According to DFT-r2SCAN, Ni vacancy in Ni5Al3 in Cmmm (with the a axis shorter than b) (remark: not checked against measurements) has a migration volume along b of 2.2 Å^3, a Vineyard attempt frequency along b of 12 THz and a modulus of the imaginary phonon frequency at the saddle-point configuration, jump along [010] of 4.0 THz.

According to DFT-r2SCAN, aluminum-on-zirconium-site plus zirconium monovacancy pair in zirconium trialuminide (Al₃Zr) in Pm-3m, #221 (remark: not checked against measurements) has a volume of migration of 5.4 Å^3, a Vineyard attempt frequency of 200 THz and a magnitude of the imaginary frequency at the saddle point of 2.6 THz.

At the DFT-r2SCAN level, aluminum-on-copper-site plus copper monovacancy pair in copper dialuminide (CuAl₂) in I4/mcm, #140 (remark: not checked against measurements) shows a ΔV_m for basal-plane hops of 6.1 Å^3, an in-plane attempt frequency ν* (Vineyard), basal plane of 7.8 THz and an absolute value of the imaginary vibrational frequency at the transition state for diffusion within the basal plane of 2.1 THz.

At the DFT-r2SCAN level, aluminum-on-yttrium-site plus yttrium monovacancy pair in YAl₃ in P6₃/mmc, #194 (remark: not checked against measurements) shows a ΔV_m for basal-plane hops of 8.3 Å^3, an in-plane attempt frequency ν* (Vineyard), basal plane of 1100 THz and an absolute value of the imaginary vibrational frequency at the transition state for diffusion within the basal plane of 1.7 THz.

According to DFT-r2SCAN, interstitial vanadium in vanadium disilicide (VSi₂) in P6₂22, #180 (remark: not checked against measurements; a lower path may exist) has a ΔV_m for basal-plane hops of 0.3 Å^3, an in-plane attempt frequency ν* (Vineyard), basal plane of 14 THz and an absolute value of the imaginary vibrational frequency at the transition state for diffusion within the basal plane of 5.7 THz.

At the DFT-r2SCAN level, cobalt-on-silicon-site plus silicon monovacancy pair in cobalt monosilicide (CoSi) in P2₁3, #198 (remark: not checked against measurements; uses lower magnetic states in which it wasn't relaxed) shows a volume of migration of 3.3 Å^3, a Vineyard attempt frequency of 6.2 THz and a magnitude of the imaginary frequency at the saddle point of 3.5 THz.

According to DFT-r2SCAN, the point defect V_Al in AlSc in Pm-3m, #221 (remark: not checked against measurements) has a volume of migration of 8.0 Å^3, a Vineyard attempt frequency of 77 THz and a magnitude of the imaginary frequency at the saddle point of 2.8 THz.

At the DFT-r2SCAN level, the point defect Alᵢ in tantalum trialuminide (Al₃Ta) in I4/mmm, #139 (Al3Ti-type structure) (remark: not checked against measurements) shows a migration volume ΔV_m along [001] of 4.7 Å^3, an effective attempt frequency from the Vineyard formula, c direction of 4.0 THz and a magnitude of the imaginary frequency at the saddle point along c of 4.3 THz.

At the DFT-r2SCAN level, the point defect V_Ti in titanium trialuminide (Al₃Ti) in I4/mmm, #139 (Al3Ti-type structure) (remark: not checked against measurements) shows a ΔV_m for basal-plane hops of 1.8 Å^3, an in-plane attempt frequency ν* (Vineyard), basal plane of 70 THz and an absolute value of the imaginary vibrational frequency at the transition state for diffusion within the basal plane of 3.6 THz.

At the DFT-r2SCAN level, Al vacancy in Al3Ni in Pnma (remark: not checked against measurements) shows a migration volume for diffusion along [100] of -0.4 Å^3, a ν_0 (Vineyard), a-axis hop of 12 THz and a magnitude of the unstable-mode frequency at the saddle point along the a direction of 3.1 THz.

According to DFT-r2SCAN, interstitial Al in Pt2Al3 in P-3m1 (remark: not checked against measurements) has a migration volume ΔV_m along [001] of 3.5 Å^3, an effective attempt frequency from the Vineyard formula, c direction of 0.67 THz and a magnitude of the imaginary frequency at the saddle point along c of 3.0 THz.

At the DFT-r2SCAN level, the point defect Zrᵢ in dizirconium silicide (Zr₂Si) in I4/mcm, #140 (remark: not checked against measurements) shows a migration volume ΔV_m along [001] of 1.2 Å^3, an effective attempt frequency from the Vineyard formula, c direction of 37 THz and a magnitude of the imaginary frequency at the saddle point along c of 1.7 THz.

At the DFT-r2SCAN level, Al vacancy in LiAl in Fd-3m (remark: not checked against measurements; its lowest form is Li vacancy plus Li on Al's site) shows a volume of migration of -5.0 Å^3, a Vineyard attempt frequency of 350 THz and a magnitude of the imaginary frequency at the saddle point of 4.3 THz.

According to DFT-r2SCAN, the point defect V_Ca in calcium monosilicide (CaSi) in Cmcm, #63 (remark: not checked against measurements; uses lower magnetic states in which it wasn't relaxed) has a migration volume ΔV_m along [001] of 8.7 Å^3, an effective attempt frequency from the Vineyard formula, c direction of 3.0 THz and a magnitude of the imaginary frequency at the saddle point along c of 3.6 THz.

At the DFT-r2SCAN level, ruthenium-on-aluminum-site plus aluminum monovacancy pair in ruthenium monoaluminide (RuAl) in Pm-3m, #221 (remark: not checked against measurements; its lowest form is Ru vacancy plus 2 × Ru on Al's site; uses lower magnetic states in which it wasn't relaxed) shows a volume of migration of 1.1 Å^3, a Vineyard attempt frequency of 47 THz and a magnitude of the imaginary frequency at the saddle point of 3.0 THz.

According to DFT-r2SCAN, interstitial Zr in ZrAl in Cmcm (remark: not checked against measurements; its lowest form is Zr on Al's site plus Al interstitial) has a migration volume ΔV_m along [001] of -2.2 Å^3, an effective attempt frequency from the Vineyard formula, c direction of 6.2 THz and a magnitude of the imaginary frequency at the saddle point along c of 0.6 THz.

According to DFT-r2SCAN, silicon-on-rhodium-site plus rhodium monovacancy pair in Rh₂Si in Pnma, #62 (remark: not checked against measurements) has a migration volume ΔV_m along [001] of 1.2 Å^3, an effective attempt frequency from the Vineyard formula, c direction of 85 THz and a magnitude of the imaginary frequency at the saddle point along c of 2.9 THz.

At the DFT-r2SCAN level, V_TaV_Si in tantalum disilicide (TaSi₂) in P6₂22, #180 (remark: not checked against measurements; a lower path may exist) shows a ΔV_m for basal-plane hops of 0.0 Å^3, an in-plane attempt frequency ν* (Vineyard), basal plane of 27 THz and an absolute value of the imaginary vibrational frequency at the transition state for diffusion within the basal plane of 2.2 THz.

According to DFT-r2SCAN, the point defect V_Al in AlCu₃ in Pmmn, #59 (with b the longer of the a and b axes) (remark: not checked against measurements; its lowest form is Cu vacancy plus Cu on Al's site) has a migration volume ΔV_m along [001] of 17.6 Å^3, an effective attempt frequency from the Vineyard formula, c direction of 11 THz and a magnitude of the imaginary frequency at the saddle point along c of 4.2 THz.

According to DFT-r2SCAN, the point defect Pdᵢ in dipalladium silicide (Pd₂Si) in P-62m, #189 (remark: not checked against measurements; the crystal distorts easily, so it may depend on the cell) has a ΔV_m for basal-plane hops of 1.2 Å^3 and an absolute value of the imaginary vibrational frequency at the transition state for diffusion within the basal plane of 1.1 THz.

According to DFT-r2SCAN, V_NbV_Si in niobium disilicide (NbSi₂) in P6₂22, #180 (remark: not checked against measurements; a lower path may exist) has a migration volume ΔV_m along [001] of -2.7 Å^3, an effective attempt frequency from the Vineyard formula, c direction of 290 THz and a magnitude of the imaginary frequency at the saddle point along c of 3.4 THz.

At the DFT-r2SCAN level, the point defect V_Ti in titanium disilicide (TiSi₂) in Cmcm, #63 (remark: not checked against measurements; a lower path may exist) shows a migration volume along b of 22.1 Å^3, a Vineyard attempt frequency along b of 160 THz and a modulus of the imaginary phonon frequency at the saddle-point configuration, jump along [010] of 4.1 THz.

According to DFT-r2SCAN, the point defect V_Si in iridium monosilicide (IrSi) in Pnma, #62 (remark: not checked against measurements; the perfect crystal would probably distort at 0 K; the crystal distorts easily, so it may depend on the cell) has a migration volume along b of 2.5 Å^3, a Vineyard attempt frequency along b of 1.5 THz and a modulus of the imaginary phonon frequency at the saddle-point configuration, jump along [010] of 5.4 THz.

According to DFT-r2SCAN, the point defect V_Al in Al₃Pd₂ in P-3m1, #164 (remark: not checked against measurements) has a ΔV_m for basal-plane hops of 2.0 Å^3, an in-plane attempt frequency ν* (Vineyard), basal plane of 13 THz and an absolute value of the imaginary vibrational frequency at the transition state for diffusion within the basal plane of 3.7 THz.